Experimentally, TaFe2 (P63/mmc) has a = 4.827, c = 7.838 Å (C14, 298 K). When TaFe2 (P63/mmc) is calculated with PBEsol (remark: doubtful), the cell parameter a is 4.697 angstrom and the length of lattice vector c is 7.734 angstrom.

We ran PBE0@PBE on a neutral Se vacancy (site 2 of 3) in a sheet of As2Se3 (30-atom cell) and found that its calculated maximum gap around the Fermi energy is 1.133 eV and its calculated energy gap between occupied and unoccupied states is 1.133 eV.

We ran PET-OMat-S (machine-learned potential) on CaPd2Ge2 (I4/mmm) and found that its mean atomic volume is 19.3 Å3/atom.

When the Na2Bi2S3Te (010) surface (Cm) (t_film = 10.4 Å) is calculated with PBE, the surface energy γ is 0.42 J/m².

We ran r2SCAN on Na2ThF6 (P-62m) and found that its calculated lowest direct bandgap is 7.366 eV.

We ran PBE on the Ru3Co4 (100) surface (C2/m) (t_film = 8.2 Å) and found that its calculated band gap is 0.00 eV.

We ran r2SCAN on Pd4Pt2Ge3 (Amm2) and found that its average distance from Pd to its 10 nearest neighbors is 2.787 angstrom.

We ran rev-vdW-DF2 on the Au2AgSn (11-20) surface (P-6m2) (t_film = 4.2 Å) and found that its work function φ is 4.64 eV.

We ran EAM (force field) on the NiCu6 (100) surface (C2/m) (t_film = 12.6 Å) and found that its surface energy γ is 2.22 J/m².

When the PdAg2 (001) surface (Immm) (t_film = 13.0 Å) is calculated with AM05, the calculated band gap is 0.00 eV.

When the Fe3Co (100) surface (Pmma) (t_film = 7.9 Å) is calculated with LDA, the magnetic moment per atom is 2.28 μB per atom.

We ran optB86b-vdW on HfTi2TaSi8 (Pm) and found that its near-Fermi-level density of states (DOS, window half-width ≈ 0.4 eV) is 0.371 states/eV per atom.